Relaxed structures from a DFT study of O at the Σ9 (114)[1-10] symmetric tilt grain boundary in bcc Mo

They can include metastable forms and reference structures, such as a clean host or a free molecule. Learned potentials proposed many of the starting structures, and made any amorphous part.

A bicrystal and its third vector (Mo144O), relaxed in r2SCAN:
145
Lattice="8.9117 0 0.0008 0 9.4523 0.0106 0.0024 0.0305 27.3577" pbc="T T T"
Mo 1.113 3.695 0.082
Mo 5.57 3.693 0.082
Mo 3.34 8.425 0.08
Mo 7.8 8.424 0.08
Mo 1.115 1.067 0.316
Mo 5.568 1.065 0.315
Mo 3.342 5.794 0.295
Mo 7.798 5.794 0.292
Mo 3.342 3.188 1.466
Mo 7.798 3.189 1.466
Mo 1.113 7.915 1.462
Mo 5.571 7.917 1.46
Mo 3.343 0.622 2.092
Mo 7.797 0.623 2.091
Mo 1.114 5.349 2.083
Mo 5.57 5.351 2.082
Mo 1.114 2.661 2.863
Mo 5.57 2.661 2.864
Mo 3.342 7.387 2.865
Mo 7.798 7.387 2.867
Mo 1.113 0.062 3.561
Mo 5.57 0.061 3.56
Mo 3.343 4.787 3.556
Mo 7.797 4.787 3.557
Mo 1.114 6.858 4.344
Mo 5.57 6.858 4.345
Mo 3.342 2.13 4.352
Mo 7.798 2.131 4.35
Mo 1.113 4.257 5.047
Mo 5.57 4.256 5.048
Mo 3.343 8.98 5.054
Mo 7.798 8.98 5.052
Mo 1.114 1.623 5.814
Mo 5.57 1.625 5.817
Mo 3.341 6.352 5.819
Mo 7.797 6.352 5.82
Mo 3.342 3.739 6.531
Mo 7.799 3.739 6.533
Mo 1.114 8.466 6.53
Mo 5.568 8.461 6.531
Mo 3.34 1.088 7.325
Mo 7.799 1.089 7.322
Mo 1.113 5.83 7.306
Mo 5.569 5.823 7.316
Mo 1.114 3.212 8.023
Mo 5.571 3.206 8.022
Mo 3.341 7.929 8.042
Mo 7.797 7.93 8.038
Mo 1.113 0.573 8.793
Mo 5.567 0.579 8.789
Mo 3.349 5.307 8.794
Mo 7.792 5.307 8.796
Mo 3.346 2.697 9.503
Mo 7.799 2.696 9.5
Mo 1.112 7.426 9.505
Mo 5.568 7.428 9.51
Mo 1.119 4.791 10.243
Mo 3.334 0.036 10.304
Mo 7.799 0.035 10.29
Mo 5.576 4.778 10.29
Mo 1.114 2.165 10.982
Mo 5.566 2.155 10.987
Mo 3.337 6.897 11.013
Mo 7.801 6.904 11.014
Mo 3.364 4.216 11.724
Mo 7.791 4.204 11.734
Mo 5.557 8.911 11.723
Mo 1.12 8.952 11.795
Mo 3.338 1.631 12.401
Mo 7.771 1.586 12.356
Mo 1.114 6.386 12.41
Mo 5.577 6.368 12.413
Mo 1.145 3.816 13.199
Mo 5.568 3.67 13.556
Mo 5.543 1.032 13.753
Mo 1.121 1.151 13.79
Mo 3.369 5.781 13.804
Mo 7.779 5.777 13.8
Mo 3.272 8.416 13.806
Mo 7.834 8.399 13.994
O 0.261 2.849 14.832
Mo 7.687 1.463 15.169
Mo 3.406 1.624 15.169
Mo 1.133 6.286 15.163
Mo 5.572 6.316 15.163
Mo 7.831 4.173 15.837
Mo 1.115 8.865 15.753
Mo 5.542 8.853 15.808
Mo 3.368 4.175 15.856
Mo 1.156 2.14 16.568
Mo 5.578 2.125 16.56
Mo 3.343 6.841 16.563
Mo 7.809 6.827 16.558
Mo 5.579 4.719 17.267
Mo 1.144 4.757 17.332
Mo 3.341 9.444 17.25
Mo 7.804 9.435 17.253
Mo 1.119 7.38 18.049
Mo 5.577 7.376 18.05
Mo 7.803 2.645 18.066
Mo 3.35 2.655 18.067
Mo 1.125 0.521 18.763
Mo 5.571 0.524 18.761
Mo 3.352 5.263 18.791
Mo 7.802 5.256 18.776
Mo 1.122 3.145 19.527
Mo 5.579 3.154 19.529
Mo 3.347 7.881 19.526
Mo 7.801 7.876 19.529
Mo 3.348 1.043 20.235
Mo 7.805 1.04 20.235
Mo 1.12 5.774 20.249
Mo 5.575 5.768 20.238
Mo 3.35 3.685 21.039
Mo 7.803 3.686 21.037
Mo 1.117 8.412 21.028
Mo 5.575 8.412 21.028
Mo 1.118 1.573 21.742
Mo 5.575 1.571 21.74
Mo 3.348 6.304 21.748
Mo 7.802 6.303 21.742
Mo 1.118 4.197 22.496
Mo 5.577 4.198 22.498
Mo 3.344 8.923 22.493
Mo 7.803 8.924 22.494
Mo 3.347 2.077 23.212
Mo 7.803 2.076 23.21
Mo 1.118 6.804 23.216
Mo 5.574 6.804 23.215
Mo 3.348 4.739 24.005
Mo 7.801 4.737 24.004
Mo 1.119 9.464 23.996
Mo 5.574 9.464 23.997
Mo 1.119 2.613 24.712
Mo 5.574 2.612 24.712
Mo 3.347 7.342 24.713
Mo 7.803 7.34 24.711
Mo 3.346 0.586 25.418
Mo 7.802 0.587 25.418
Mo 1.118 5.312 25.421
Mo 5.575 5.311 25.425
Mo 3.346 3.135 26.097
Mo 7.804 3.133 26.097
Mo 1.12 7.863 26.096
Mo 5.576 7.864 26.095

A bicrystal and its third vector (Mo72O), relaxed in r2SCAN:
73
Lattice="6.6838 -4.7262 0.0004 2.2279 4.7262 0.0035 0.0119 0.0148 27.4255" pbc="T T T"
Mo 3.341 -1.022 0.084
Mo 7.798 -1.022 0.088
Mo 1.115 1.074 0.31
Mo 5.571 1.074 0.318
Mo 5.571 -1.529 1.469
Mo 3.342 3.196 1.47
Mo 3.341 0.631 2.095
Mo 7.799 0.632 2.092
Mo 3.343 -2.059 2.867
Mo 7.798 -2.058 2.872
Mo 1.113 0.067 3.566
Mo 5.57 0.069 3.566
Mo 5.571 -2.589 4.35
Mo 3.342 2.137 4.353
Mo 3.341 -0.466 5.054
Mo 7.798 -0.464 5.057
Mo 1.117 1.629 5.825
Mo 5.568 1.63 5.825
Mo 5.571 -0.984 6.539
Mo 3.343 3.744 6.541
Mo 5.571 -3.626 7.313
Mo 3.342 1.098 7.322
Mo 3.342 -1.52 8.034
Mo 7.799 -1.515 8.038
Mo 1.12 0.574 8.811
Mo 5.566 0.579 8.803
Mo 5.571 -2.029 9.505
Mo 3.344 2.697 9.514
Mo 3.344 0.049 10.3
Mo 7.804 0.058 10.27
Mo 1.12 2.176 11.012
Mo 5.565 2.165 11.005
Mo 1.139 -0.498 11.785
Mo 5.563 -0.518 11.755
Mo 5.557 -3.111 12.382
Mo 3.342 1.622 12.435
Mo 7.836 -0.943 13.255
Mo 3.306 -1.022 13.511
Mo 5.545 1.066 13.824
Mo 1.151 1.131 13.864
O 6.948 -1.931 14.896
Mo 5.479 -3.334 15.231
Mo 3.417 1.574 15.234
Mo 1.159 -0.582 15.891
Mo 5.578 -0.624 15.889
Mo 1.178 2.103 16.631
Mo 5.599 2.076 16.623
Mo 3.363 -0.037 17.333
Mo 7.85 -0.008 17.391
Mo 5.598 -2.099 18.13
Mo 3.369 2.629 18.129
Mo 5.591 0.503 18.847
Mo 1.151 0.506 18.865
Mo 3.37 -1.596 19.6
Mo 7.824 -1.606 19.609
Mo 5.593 -3.71 20.318
Mo 3.372 1.021 20.308
Mo 5.592 -1.068 21.11
Mo 3.37 3.663 21.11
Mo 5.592 1.548 21.818
Mo 1.141 1.552 21.823
Mo 3.366 -0.555 22.568
Mo 7.823 -0.552 22.572
Mo 5.594 -2.673 23.285
Mo 3.368 2.051 23.288
Mo 1.138 -0.012 24.073
Mo 5.595 -0.014 24.078
Mo 3.365 -2.139 24.784
Mo 7.823 -2.139 24.791
Mo 3.364 0.56 25.496
Mo 7.821 0.561 25.497
Mo 5.593 -1.616 26.17
Mo 3.366 3.109 26.172
